First-principles data

Q: What does r²SCAN ΔSCF give for a Ga atom (neighbours O at 1.86, 1.88 and 1.92 Å; H at 1.57 Å; nearest metal Zn at 2.85 Å; 1.57 Å from the defect) at an O vacancy holding two H (charge 0; as two H on metals; the missing O was bonded to 2 Ga and 2 Zn; nearest metals Zn at 1.9 Å, Ga at 2.0 Å, Ga at 2.1 Å, Zn at 2.4 Å and Zn at 3.4 Å) in amorphous mixed oxide of indium, gallium and zinc in the atomic proportions 1:3:2 (remark: not checked against measurements; a learned potential made the glass)?
A: The EB(Ga 2p) − ⟨EB(Ga 2p, defect-free film)⟩ is 0.15 eV.

Q: What does r²SCAN+rVV10 give for the etch step (*Si)2(*SiH)SiI + HI(g) → (*Si)(*SiH)SiI2 + *SiH (HI breaking the Si-Si back bond) on silicon (100) surface in the 2×1 reconstruction with one hydrogen atom at each end of every dimer (computational cell spanning 1.18 nm² in the surface plane)?
A: The Si-I distance at the transition state (a bond that the reaction forms) is 3.30 Å, the Si-H distance at the transition state (a bond that the reaction forms) is 1.78 Å, the iodine–hydrogen separation in the transition state for the bond that breaks is 2.39 Å, the scissile Si–Si bond length in the transition-state geometry is 2.64 Å and the lower bound on the imaginary frequency of the transition state is 427 1/cm.

Q: What does r²SCAN+rVV10 give for the reaction O-H* + O-Al(OMe)2* → (O)2Al(OMe)* + MeOH (later ligand exchange; following O-H* + Al(OMe)3 → O-Al(OMe)2* + MeOH; the grafted Al is bonded to one O and two OH of the surface) on hydroxylated α-Al2O3(0001), with 15.3 bridging OH per nm² (1.37 nm² cell)?
A: The pre-reaction HOMO level of the slab relative to E_vac is -5.73 eV, the lowest unoccupied eigenvalue of the slab prior to the step (E_vac = 0) is -0.84 eV and the surface-normal dipole of the simulation cell at the TS minus that of the surface before reaction (positive outwards) is 0.25 e Å.

Task: estimate the RPBE ΔSCF on r²SCAN+rVV10 geometries result for a Cl atom (bonded to S; one of 2 alike) of intact adsorbed SOCl2 on Ir(111), with a quarter layer of O in fcc hollows (2×2) (coverage 0.98 per nm²) (remark: at best metastable, as a reacted form is lower).
Answer: Cl 2p3/2 core-level binding energy (CLBE, Fermi-level reference, aligned to one measured peak) 197.92 eV